Formula, Space group, System, Method, Remark, "Calculated lowest direct QP bandgap (G0W0, before subtracting the exciton binding energy) [eV]"
Li12(PO2S2)(PO4)3, "Cm, No. 8", gap: G0W0, G₀W₀@r2SCAN, may be a smaller cell's indirect gap, 7.87
Rb2Ti2O5, "C2/m, No. 12", gap: G0W0, G₀W₀@r2SCAN, -, 6.49
N2O5, "C2/c, No. 15", gap: G0W0, G₀W₀@r2SCAN, -, 8.30
P8O19, "Pm, No. 6", gap: G0W0, G₀W₀@r2SCAN, -, 8.95
Föppl-structure Li2O2, -, gap: G0W0, G₀W₀@r2SCAN, -, 6.15
Na3PO2S2, "P21/c, No. 14", gap: G0W0, G₀W₀@r2SCAN, -, 6.12
K2Si2O5, "Aea2, No. 41", gap: G0W0, G₀W₀@r2SCAN, -, 7.68